Computed values

compound, space group, case, functional, remark, result
ZrGe (zirconium monogermanide), Cmcm, "(001) biaxial strain, ε = -3%", r²SCAN, -, wavenumber of the lowest-lying optical phonon at the Brillouin zone centre (negative if imaginary) 101.9 cm-1
Sc-Zr-Pd-Pt compound Sc2ZrPdPt2, C2/c, "(001) biaxial strain, ε = +2%", HSE, -, "near-Fermi-level density of states (DOS, window half-width ≈ 0.4 eV) 0.376 states/eV per atom; E_strain 10.88 meV/atom; average in-plane stress (tensile positive) 4.582 GPa"
Hg3Zn3S4Se2, P3m1, -, PET-MAD-S 1.6 (machine-learned potential), -, bulk modulus 59 GPa
Li3HF2, Immm, -, GGA-PBEsol, without LO-TO splitting, highest optical phonon frequency at Γ 964 cm-1
K2Na2Cd4Bi3As, I4mm, -, GGA-PBEsol, -, Hill-averaged shear modulus G_H 9.28 GPa; VRH-averaged elastic modulus E 24.66 GPa; max. Γ phonon freq. (computed cell) 156.1 cm-1; mixing enthalpy with respect to P4mm KNaCd2Bi2 and P4mm KNaCd2As2 14.78 meV/atom; Poisson's ratio (Voigt–Reuss–Hill average) 0.328; longitudinal wave velocity of the polycrystalline aggregate 2.464 km s⁻¹
BeCdGe2P4, I-4, -, GGA-PBEsol, -, volume 19.6 Å³/atom
cadmium hafnium nitride (CdHfN2), R-3m, at the lattice parameters of MgHfN2, HSE, -, calculated smallest direct gap 3.619 eV
GeBiTe2Se, C2, "(001) biaxial strain, ε = -0.5%", DD-r2SCANH, -, calculated smallest direct gap 0.872 eV
Ti3CN2, I4/mmm, -, LDA, -, volume 9.3 Å³/atom
RbCu3OSe, P3m1, -, rev-vdW-DF2, -, volume 22.9 Å³/atom
Ba-Sr-Ca-Zn compound Ba6SrCa2Zn3, Cmm2, -, PET-OMAD-S (machine-learned potential), -, bulk modulus 13 GPa
V-Ir compound VIr, C2/m, -, AM05, -, calculated band gap E_g 0.00 eV